Computed values

| Formula | lab value | Method | Remark | Spin moment at the Ho site [μ_B] |
|---|---|---|---|---|
| hcp Ho | ordered moment 9.7 μB (for Ho, approximate, conical structure, neutron diffraction) | optB88-vdW | 4f moments left out | 0.00 |